{"compound": "Au4Ca2Ge3In", "space_group": "P-4m2", "method": "r²SCAN", "imaginary part of the interband dielectric function at 3 eV": 12, "imaginary part of the interband dielectric function at 5 eV": 6.5}
{"compound": "Sc4NiAg3", "space_group": "P4/mmm", "method": "r²SCAN", "imaginary part of the interband dielectric function at 3 eV": 9.2, "imaginary part of the interband dielectric function at 5 eV": 6.2}
{"compound": "Al3GaMg", "space_group": "P2_1/m", "method": "r²SCAN", "imaginary part of the interband dielectric function at 0.5 eV": 168, "imaginary part of the interband dielectric function at 0.75 eV": 120, "imaginary part of the interband dielectric function at 1 eV": 88, "imaginary part of the interband dielectric function at 1.25 eV": 62, "imaginary part of the interband dielectric function at 1.5 eV": 52, "imaginary part of the interband dielectric function at 2 eV": 35}
{"compound": "Zr4O", "space_group": "Cmce", "method": "r²SCAN", "imaginary part of the interband dielectric function at 0.5 eV": 48, "imaginary part of the interband dielectric function at 0.75 eV": 39, "imaginary part of the interband dielectric function at 1 eV": 36, "imaginary part of the interband dielectric function at 1.25 eV": 31, "imaginary part of the interband dielectric function at 1.5 eV": 27, "imaginary part of the interband dielectric function at 2 eV": 26}
{"compound": "AgTiS2", "space_group": "R-3m", "method": "r²SCAN", "imaginary part of the interband dielectric function at 3 eV": 4.3, "imaginary part of the interband dielectric function at 5 eV": 8.3}
{"compound": "Mg2Rh3Zr3", "space_group": "P6_3/mcm", "method": "r²SCAN", "imaginary part of the interband dielectric function at 3 eV": 14, "imaginary part of the interband dielectric function at 5 eV": 8.9}
{"compound": "Au3SbSn", "space_group": "P2_1/m", "method": "r2SCAN+rVV10", "imaginary part of the interband dielectric function at 0.5 eV": 51, "imaginary part of the interband dielectric function at 0.75 eV": 38, "imaginary part of the interband dielectric function at 1 eV": 31, "imaginary part of the interband dielectric function at 1.25 eV": 27, "imaginary part of the interband dielectric function at 1.5 eV": 27, "imaginary part of the interband dielectric function at 2 eV": 19}
{"compound": "C2ScSn2Zr3", "space_group": "P3m1", "method": "r²SCAN", "imaginary part of the interband dielectric function at 0.5 eV": 39, "imaginary part of the interband dielectric function at 0.75 eV": 33, "imaginary part of the interband dielectric function at 1 eV": 27, "imaginary part of the interband dielectric function at 1.25 eV": 20, "imaginary part of the interband dielectric function at 1.5 eV": 18, "imaginary part of the interband dielectric function at 2 eV": 18}
{"compound": "SrCaRh2Si2", "space_group": "P4mm", "method": "r²SCAN", "imaginary part of the interband dielectric function at 0.5 eV": 23, "imaginary part of the interband dielectric function at 0.75 eV": 23, "imaginary part of the interband dielectric function at 1 eV": 21, "imaginary part of the interband dielectric function at 1.25 eV": 16, "imaginary part of the interband dielectric function at 1.5 eV": 15, "imaginary part of the interband dielectric function at 2 eV": 12}
{"compound": "Nb5W2", "space_group": "I4/mmm", "method": "r²SCAN", "imaginary part of the interband dielectric function at 0.5 eV": 67, "imaginary part of the interband dielectric function at 0.75 eV": 32, "imaginary part of the interband dielectric function at 1 eV": 22, "imaginary part of the interband dielectric function at 1.25 eV": 20, "imaginary part of the interband dielectric function at 1.5 eV": 21, "imaginary part of the interband dielectric function at 2 eV": 23}
{"compound": "Ba4AgZn3", "space_group": "Pmm2", "method": "r²SCAN", "imaginary part of the interband dielectric function at 3 eV": 5.7, "imaginary part of the interband dielectric function at 5 eV": 2.8}
{"compound": "Ag4MgSc3", "space_group": "P4/mmm", "method": "r²SCAN", "imaginary part of the interband dielectric function at 0.5 eV": 61, "imaginary part of the interband dielectric function at 0.75 eV": 27, "imaginary part of the interband dielectric function at 1 eV": 15, "imaginary part of the interband dielectric function at 1.25 eV": 13, "imaginary part of the interband dielectric function at 1.5 eV": 12, "imaginary part of the interband dielectric function at 2 eV": 9.4}
{"compound": "Al3GeLa2Pd4", "space_group": "P-4m2", "method": "r²SCAN", "imaginary part of the interband dielectric function at 3 eV": 6.2, "imaginary part of the interband dielectric function at 5 eV": 6.6}
{"compound": "LaRh6Ge3Sb", "space_group": "P-6m2", "method": "r²SCAN", "imaginary part of the interband dielectric function at 0.5 eV": 24, "imaginary part of the interband dielectric function at 0.75 eV": 44, "imaginary part of the interband dielectric function at 1 eV": 24, "imaginary part of the interband dielectric function at 1.25 eV": 28, "imaginary part of the interband dielectric function at 1.5 eV": 30, "imaginary part of the interband dielectric function at 2 eV": 20}
{"compound": "Sr2Ga3Ge", "space_group": "Fmmm", "method": "r²SCAN", "imaginary part of the interband dielectric function at 3 eV": 13, "imaginary part of the interband dielectric function at 5 eV": 6.8}
{"compound": "L12 ZrRh3", "space_group": "Pm-3m", "method": "r²SCAN", "imaginary part of the interband dielectric function at 0.5 eV": 12, "imaginary part of the interband dielectric function at 0.75 eV": 32, "imaginary part of the interband dielectric function at 1 eV": 63, "imaginary part of the interband dielectric function at 1.25 eV": 49, "imaginary part of the interband dielectric function at 1.5 eV": 36, "imaginary part of the interband dielectric function at 2 eV": 19}
{"compound": "AlRu2Zr", "space_group": "Fm-3m", "method": "r²SCAN", "imaginary part of the interband dielectric function at 0.5 eV": 65, "imaginary part of the interband dielectric function at 0.75 eV": 22, "imaginary part of the interband dielectric function at 1 eV": 14, "imaginary part of the interband dielectric function at 1.25 eV": 8.9, "imaginary part of the interband dielectric function at 1.5 eV": 11, "imaginary part of the interband dielectric function at 2 eV": 21}
{"compound": "ZrRhIn5", "space_group": "P4/mmm", "method": "r²SCAN", "imaginary part of the interband dielectric function at 3 eV": 17, "imaginary part of the interband dielectric function at 5 eV": 8.5}
{"compound": "InPd2Ti", "space_group": "P4/mmm", "method": "r²SCAN", "imaginary part of the interband dielectric function at 0.5 eV": 23, "imaginary part of the interband dielectric function at 0.75 eV": 29, "imaginary part of the interband dielectric function at 1 eV": 31, "imaginary part of the interband dielectric function at 1.25 eV": 25, "imaginary part of the interband dielectric function at 1.5 eV": 26, "imaginary part of the interband dielectric function at 2 eV": 19}
{"compound": "1T-niobium diselenide", "space_group": "P-3m1", "method": "r2SCAN+rVV10", "imaginary part of the interband dielectric function at 3 eV": 4.6, "imaginary part of the interband dielectric function at 5 eV": 11}
{"compound": "BBaCu2Se4", "space_group": "I-42m", "method": "r²SCAN", "imaginary part of the interband dielectric function at 0.5 eV": 26, "imaginary part of the interband dielectric function at 0.75 eV": 8.1, "imaginary part of the interband dielectric function at 1 eV": 3.4, "imaginary part of the interband dielectric function at 1.25 eV": 2.9, "imaginary part of the interband dielectric function at 1.5 eV": 2.4, "imaginary part of the interband dielectric function at 2 eV": 1.1}
{"compound": "GeRhY", "space_group": "Pnma", "method": "r²SCAN", "imaginary part of the interband dielectric function at 3 eV": 12, "imaginary part of the interband dielectric function at 5 eV": 8.3}
{"compound": "BaIn3", "space_group": "P6_3/mmc", "method": "r²SCAN", "imaginary part of the interband dielectric function at 3 eV": 13, "imaginary part of the interband dielectric function at 5 eV": 5.2}
{"compound": "Ag6Ge2Sr", "space_group": "P4/mmm", "method": "r²SCAN", "imaginary part of the interband dielectric function at 3 eV": 7.2, "imaginary part of the interband dielectric function at 5 eV": 4.6}
{"compound": "Ga3MgPd4Sr2", "space_group": "P-4m2", "method": "r²SCAN", "imaginary part of the interband dielectric function at 3 eV": 5.7, "imaginary part of the interband dielectric function at 5 eV": 4.7}
{"compound": "PScTe", "space_group": "Pnma", "method": "r²SCAN", "imaginary part of the interband dielectric function at 0.5 eV": 13, "imaginary part of the interband dielectric function at 0.75 eV": 9.0, "imaginary part of the interband dielectric function at 1 eV": 6.8, "imaginary part of the interband dielectric function at 1.25 eV": 13, "imaginary part of the interband dielectric function at 1.5 eV": 17, "imaginary part of the interband dielectric function at 2 eV": 18}
{"compound": "Ba3InPd3", "space_group": "Cmcm", "method": "r²SCAN", "imaginary part of the interband dielectric function at 3 eV": 8.3, "imaginary part of the interband dielectric function at 5 eV": 3.5}
{"compound": "Mg12InGa6", "space_group": "R-3", "method": "r²SCAN", "imaginary part of the interband dielectric function at 3 eV": 6.6, "imaginary part of the interband dielectric function at 5 eV": 1.4}
{"compound": "CaPtP", "space_group": "P-6m2", "method": "r²SCAN", "imaginary part of the interband dielectric function at 3 eV": 4.4, "imaginary part of the interband dielectric function at 5 eV": 6.8}
{"compound": "CaIn2Mg", "space_group": "Fm-3m", "method": "r²SCAN", "imaginary part of the interband dielectric function at 0.5 eV": 180, "imaginary part of the interband dielectric function at 0.75 eV": 41, "imaginary part of the interband dielectric function at 1 eV": 32, "imaginary part of the interband dielectric function at 1.25 eV": 28, "imaginary part of the interband dielectric function at 1.5 eV": 18, "imaginary part of the interband dielectric function at 2 eV": 7.8}
{"compound": "YZn2Al", "space_group": "Cmcm", "method": "r²SCAN", "imaginary part of the interband dielectric function at 0.5 eV": 67, "imaginary part of the interband dielectric function at 0.75 eV": 48, "imaginary part of the interband dielectric function at 1 eV": 36, "imaginary part of the interband dielectric function at 1.25 eV": 25, "imaginary part of the interband dielectric function at 1.5 eV": 19, "imaginary part of the interband dielectric function at 2 eV": 9.8}
{"compound": "CoIr2La8Ni", "space_group": "Cmmm", "method": "r²SCAN", "imaginary part of the interband dielectric function at 3 eV": 11, "imaginary part of the interband dielectric function at 5 eV": 5.7}